LAK on r2SCAN geometries predicts that an In atom (bonded to 6 O at 2.13 to 2.34 Å) in amorphous In-Ga oxide (In:Ga = 2:1) (defect-free, quenched sample 5) (remark: such values missed their lab check, which had only other elements; a learned potential made the glass) has an indium-115 quadrupolar coupling C_Q of 141 MHz.
LAK on r2SCAN geometries gives an In atom (bonded to 6 O at 2.12 to 2.30 Å) (the lower in coupling of 2 such) in amorphous In-Zn oxide (In:Zn = 2:1) (defect-free, quenched sample 8) (remark: such values missed their lab check, which had only other elements; a learned potential made the glass) an indium-115 quadrupolar coupling C_Q of 46 MHz.
LAK on r2SCAN geometries predicts that an In atom (bonded to 6 O at 2.10 to 2.44 Å) in amorphous In-Zn mixed oxide with a molar In-to-Zn ratio of 5:1 (no defects, quench #7) (remark: such values missed their lab check, which had only other elements; a learned potential made the glass) has an indium-115 quadrupolar coupling C_Q of -232 MHz.